Mn at the Σ17 [001] (530) STGB in Mo (bcc), replacing Mo, 1.15 solute atoms per nm²
functional: r²SCAN + Landauer transport
remark: this method missed its lab check on pure metals' clean boundaries; what a magnetic solute adds depends strongly on the functional; the functionals differ on the solute's moment; may not be converged
impurity-induced excess boundary resistance (resistance × area): -0.047 fΩ m²
specific resistance: 0.813 fΩ m²
mean electron reflectance: 49.3 %
area-normalized Landauer conductance: 0.6067 ×10¹⁵ S/m²

nitrogen substituting for oxygen near the interface of amorphous Al2O3 on amorphous InGa3Zn2O8, 0.2 Å deep in the a-InGa3Zn2O8 layer measured from interface 1, bonded to 1 Al, 1 Ga and 1 Zn
functional: HSE06
remark: one site in one model; the glass itself may hold the carrier; this method missed its lab check; includes rebonding
ε_vert(0→-1) − E_VBM(a-InGa3Zn2O8): 3.73 eV
E_relax after vertical transition (0 → -1): 1.29 eV
ε_vert(-1→0) − E_VBM(a-InGa3Zn2O8): 0.91 eV
E_relax after vertical transition (-1 → 0): 1.53 eV
mass-weighted displacement ΔQ between charge states 0 and -1: 5.5 amu^½ Å

4H-SiC, substitutional Ir impurity at the Si site, 4H polytype, charge -1, spin 1, on the hexagonal site of Si, about Cs symmetry, nucleus: C with 3 Si at 1.84 to 1.85 Å and 1 Ir at 2.04 Å, 2.04 Å from the atom with the most spin
functional: HSE06
remark: the ground state is unsure
smallest-magnitude principal value of the ¹³C hyperfine tensor: 1.24 MHz
¹³C hyperfine principal value A2 (intermediate in magnitude): -2.63 MHz
largest-magnitude principal value of the ¹³C hyperfine tensor: 15.2 MHz
core spin-polarisation contribution to the ¹³C Fermi contact term: -6.87 MHz

reaction Ru(chd)(CO)3* → Ru(chd)(CO)2* + CO* on Al-terminated RuAl(100) precovered with 1.2 chd per nm², 1.61 nm² cell, chd: 1,3-cyclohexadiene
functional: harmonic transition-state theory on rev-vdW-DF2
remark: this method missed its lab check on clean surfaces' barriers; the saddle has no imaginary mode on a rigid slab; any barrier to entering the layer is left out; DFT didn't follow the whole path; may be too fast, as any rise to the separated fragments isn't counted
log10 of the reactive uptake coefficient at 300 °C, excluding site blocking by the layer: -3.6

a bilayer of PtSSe (Se-Pt-S from the bottom) on PtSe2 sliding from AbC AcB to AbC BaC stacking, sites lettered from the bottom, anions in capitals, strained to a common lattice
functional: r²SCAN+rVV10
remark: not checked against measurements
lattice constant: 3.646 Å
in-plane biaxial strain of the PtSe2 layer: -1.12 %
biaxial strain, PtSSe layer with Se-Pt-S ordering from the bottom: 1.09 %
lone-PtSSe-layer potential step magnitude on this lattice: 0.736 V
change in the electrostatic potential rise from the vacuum below to the vacuum above: -157.7 mV
reversible 2D polarisation P⊥ (half the absolute change in perpendicular dipole moment per unit area): 0.698 pC/m

bcc W Σ3 (112)[1-10] coherent twin boundary with H at the boundary, at interstitial sites, 1.36 atoms nm⁻² of solute
functional: PBEsol with spin–orbit coupling + Landauer transport
remark: the same calculation in r2SCAN missed its lab check on pure metals' clean boundaries; may not be converged
impurity-induced excess boundary resistance (resistance × area): -0.010 fΩ m²
specific resistance: 1.18 fΩ m²
mean electron reflectance: 47.9 %
area-normalized Landauer conductance: 0.4071 ×10¹⁵ S/m²

MgF2(110) facet, ligand transfer F* + SiHCl(CH3)2 → H* + SiFCl(CH3)2, which hands H to a top Mg atom (originally bonded to 5 F), 1.58 nm² surface cell
functional: RPBE//r²SCAN+rVV10
remark: r2SCAN+rVV10 missed its lab check on barriers; a lower path may exist; the barrier may be largely the molecule's release from another site
energy barrier from the adsorbed state: 1.75 eV
transition-state energy relative to the separated reactants: 1.63 eV
reverse barrier height referenced to the adsorbed products: -0.05 eV

O_i in the interfacial region of Si4O5N2 on Si(001), 2.3 Å into the Si from interface 1, bonded to 2 Si at charge 0
functional: HISS
remark: one site in one model; shallow levels aren't counted
Fermi-level-independent charge state within the band gap of Si: 0.00 e